{"formula": "MgKP", "sg": "P4/nmm", "case": "neutral P self-interstitial, 24-atom cell", "xc": "PBEsol", "maximum host-atom displacement [angstrom]": 1.107}
{"formula": "NiCo2S4", "sg": "I41/amd", "case": "neutral Co interstitial, 28-atom cell", "xc": "PBEsol", "maximum host-atom displacement [angstrom]": 0.259}
{"formula": "Ag₅O₆I", "sg": "R3̄c", "case": "neutral interstitial H, 24-atom cell", "xc": "PBEsol", "maximum host-atom displacement [angstrom]": 0.366}
{"formula": "Ti₂ZrPb₃O₉", "sg": "P4mm", "case": "neutral Ti vacancy (site 2 of 2), 30-atom cell", "xc": "PBE", "maximum host-atom displacement [angstrom]": 1.329}
{"formula": "Au", "sg": "Fm3̄m", "case": "neutral interstitial H, 27-atom cell", "xc": "PBEsol", "maximum host-atom displacement [angstrom]": 0.096}
{"formula": "WNbSe₄", "sg": "P6̄m2", "case": "neutral interstitial H, 24-atom cell", "xc": "rVV10", "maximum host-atom displacement [angstrom]": 0.057}
{"formula": "Ga2AlP2Sb", "sg": "P3m1", "case": "neutral Sb interstitial, 24-atom cell", "xc": "PBEsol", "maximum host-atom displacement [angstrom]": 1.578}
{"formula": "cristobalite-like BPO₄", "case": "neutral B self-interstitial, 30-atom cell", "xc": "PBE", "maximum host-atom displacement [angstrom]": 1.508}
{"formula": "delafossite InAgO₂", "case": "neutral interstitial F, 28-atom cell", "xc": "PBE", "maximum host-atom displacement [angstrom]": 0.343}
{"formula": "ZnMnS₂", "sg": "Cm", "case": "neutral Zn self-interstitial, 32-atom cell", "xc": "PBE", "maximum host-atom displacement [angstrom]": 2.896}
{"formula": "Hf3ZrO8", "sg": "Amm2", "case": "neutral Hf interstitial, 24-atom cell", "xc": "PBE", "maximum host-atom displacement [angstrom]": 0.200}
{"formula": "ordered Sn₀.₅Si₀.₅O₂", "sg": "Cmmm", "case": "neutral interstitial Li, 24-atom cell", "xc": "PBEsol", "maximum host-atom displacement [angstrom]": 0.207}
{"formula": "ZnS", "sg": "Cm", "case": "neutral S self-interstitial, 30-atom cell", "xc": "PBEsol", "maximum host-atom displacement [angstrom]": 1.276}
{"formula": "W", "sg": "Im3̄m", "case": "neutral interstitial O, 32-atom cell", "xc": "PBE", "maximum host-atom displacement [angstrom]": 0.189}
{"formula": "InGa2As3", "sg": "P3m1", "case": "neutral Cu interstitial, 24-atom cell", "xc": "PBE", "maximum host-atom displacement [angstrom]": 0.150}
{"formula": "ordered Ge₀.₅Si₂.₅N₄", "sg": "Pm", "case": "neutral Si self-interstitial, 28-atom cell", "xc": "PBE", "maximum host-atom displacement [angstrom]": 0.267}
{"formula": "PtTi₂Ba₄O₁₀", "sg": "Cmce", "case": "neutral interstitial H, 34-atom cell", "xc": "PBEsol", "maximum host-atom displacement [angstrom]": 0.480}
{"formula": "Sn₄GeSi₇", "sg": "Pm", "case": "neutral interstitial H, 24-atom cell", "xc": "PBEsol", "maximum host-atom displacement [angstrom]": 0.540}
{"formula": "Al₆GaPAs₆", "sg": "Imm2", "case": "neutral Ga self-interstitial, 28-atom cell", "xc": "PBE", "maximum host-atom displacement [angstrom]": 1.703}
{"formula": "In2Ga3AlAs6", "sg": "P3m1", "case": "neutral Cu interstitial, 36-atom cell", "xc": "PBEsol", "maximum host-atom displacement [angstrom]": 0.151}
{"formula": "4H-Ge", "case": "neutral Ge self-interstitial, 32-atom cell", "xc": "PBE", "maximum host-atom displacement [angstrom]": 0.166}
{"formula": "δ-TiN", "case": "neutral interstitial H, 32-atom cell", "xc": "PBE", "maximum host-atom displacement [angstrom]": 0.179}
{"formula": "Nb₂C", "sg": "P3̄m1", "case": "neutral interstitial H, under -1% of biaxial strain in the (0001) plane, 27-atom cell", "xc": "PBEsol", "maximum host-atom displacement [angstrom]": 0.025}
{"formula": "In₄Te₃", "sg": "R3̄m", "case": "neutral interstitial O, 28-atom cell", "xc": "r2SCAN", "maximum host-atom displacement [angstrom]": 0.768}